Calculated properties

We ran DFT-LDA on 1L-Al₂Se₃ (α-In₂Se₃ type) (in a form with sixfold metals and the middle anion off-centre, on the polar form's lattice) (remark: not checked against measurements) and found that its energy relative to the polar phase is 29.33 meV per 5-atom cell.

When 1L-Al₂Te₃ (α-In₂Se₃ type) (6-fold metals, middle anion centred, AbCaB, polar-phase lattice parameters) is calculated with DFT (r2SCAN) (remark: not checked against measurements), the energy relative to the polar phase is 388.75 meV per 5-atom cell.

We ran DFT (r2SCAN) on 1L-Ga₂Se₃ (α-In₂Se₃ type) (in a form with both metals fourfold, on its own relaxed lattice) (remark: not checked against measurements) and found that its energy relative to the polar phase is 4.65 meV per 5-atom cell.

When an α-In₂Se₃-type monolayer of Ga₂S₂Se (S-Ga-Se-Ga-S from the bottom) (in a form that is polar, but stacked as AbBaC, on its own relaxed lattice) is calculated with DFT-LDA (remark: not checked against measurements; the gap closes away from the polar form, so it's sensitive to the k-mesh), the energy relative to the polar phase is 3.90 meV per 5-atom cell.